DFT results

Formula & Space group & Theory & Remark & Formation enthalpy [eV atom⁻¹] \\
\hline
Ge3C & Pmn21 & PET-OMAD-S (machine-learned potential) & - & 0.40 \\
Au$_{2}$P$_{2}$Si & Cmcm, no. 63 & DFT (PBE) & - & 0.11 \\
SiGe & R-3m & DFT (LDA) & - & 0.02 \\
GePb2C3 & P3m1 & rev-vdW-DF2 & - & 0.98 \\
NbO$_{6}$Pb$_{2}$Zr & P4mm, no. 99 & DFT (r2SCAN) & - & -2.46 \\
NbSe$_{4}$W & P-3m1, no. 164 & PBE+D3(BJ) & - & -0.69 \\
O$_{5}$SnW & I4mm, no. 107 & DFT (PBE) & doubtful: it includes the strain energy of another functional's geometry & -1.68 \\
Co$_{2}$CuNi & Imm2, no. 44 & DFT (PBEsol) & - & 0.10 \\
HfTa3Si4 & Pmm2 & SCAN & doubtful: it includes the strain energy of another functional's geometry & -0.26 \\
HfZr2GeO8 & Cm & DFT (PBE) & - & -2.94 \\
N$_{6}$Ti$_{3}$V$_{2}$Zr & Pmm2, no. 25 & DFT (PBEsol) & - & -1.65 \\
cubic perovskite lead metastannate & - & DFT (PBEsol) & - & -1.46 \\
MnO$_{18}$Pb$_{2}$Sb$_{6}$ & R3m, no. 160 & PBE+U & - & -1.80 \\
SrSnTi2S6 & P4/mmm & DFT (PBE) & - & -1.08 \\
NbSi$_{2}$Zr & Pmmm, no. 47 & PET-OMat-S (machine-learned potential) & - & -0.43 \\
In$_{8}$N$_{5}$P$_{3}$ & P3m1, no. 156 & DFT (r2SCAN) & - & -0.06 \\
Ga$_{2}$RuSc$_{4}$Zn & R-3m, no. 166 & DFT (PBEsol) & - & -0.59 \\
Li2VSe2 & P-4m2 & DFT (r2SCAN) & doubtful: it includes the strain energy of another functional's geometry & -1.05 \\
HfMoN$_{2}$ & P3m1, no. 156 & PET-OMat-S (machine-learned potential) & - & -0.89 \\
GeO$_{10}$Zr$_{4}$ & Immm, no. 71 & r2SCAN+D3(BJ)-ATM & - & -3.16 \\
TaNbC2 & P-6m2 & DFT (PBEsol) & - & -0.45 \\
AlInO$_{3}$ & Pm-3m, no. 221 & DFT (PBE) & - & -1.84 \\
HfSnO4 & Cmmm & DFT (PBEsol) & - & -2.61 \\
cubic Laves phase Co$_{2}$Ti & - & DFT (PBEsol) & - & -0.35 \\